Calculated properties

- amorphous SiO₂ film surface with an areal OH density of 4.1/nm², reaction [C2H3O2]* + Hf(MeCp)2Me(OMe) → Me* + [C2H3O2]Hf(MeCp)2(OMe) (Hf(MeCp)2Me(OMe) = methoxo(methyl)bis(methylcyclopentadienyl)hafnium) at a full inhibitor layer of acetic acid (bound by AcOH + OH* → C2H3O2* + H2O; 3.4 per nm²), less one molecule per cell,, 1.45 nm² surface unit cell, gas-phase pressure of 10 Pa: transition-state theory on r²SCAN+rVV10 (remark: not checked against measurements; an unconfirmed saddle; one patch of a glass that a learned potential made; the separated products may be too high; the slab has a lower form; with estimated vibrations) log10 of the net rate per site in s⁻¹, ignoring competing reactions (150 °C) -15.1, log10 of the net rate per site in s⁻¹, ignoring competing reactions (250 °C) -12.6, log10 of the net rate per site in s⁻¹, ignoring competing reactions (350 °C) -10.9
- amorphous Si₃N₄ surface with 4.3 NH₂ nm⁻² and 4.3 NH nm⁻², reaction RuO4 → RuO4* (in which the surface's Si-N bond parts) at a full inhibitor layer of benzotriazole (bound by benzotriazole + NH2* → C6H4N3* + NH3; 3.4 per nm²), 1.16 nm² surface unit cell, gas-phase pressure of 10 Pa: transition-state theory on r²SCAN+rVV10 (remark: not checked against measurements; a structure isn't fully relaxed; from a constrained structure, not a true saddle; its edge-sharing tetrahedra may be unusually reactive; one patch of a glass that a learned potential made; the final products' energy is unknown; the slab has a lower form; with estimated vibrations) log10 of the net rate per site in s⁻¹, ignoring competing reactions (150 °C) -32.2, log10 of the net rate per site in s⁻¹, ignoring competing reactions (250 °C) -25.9, log10 of the net rate per site in s⁻¹, ignoring competing reactions (350 °C) -21.6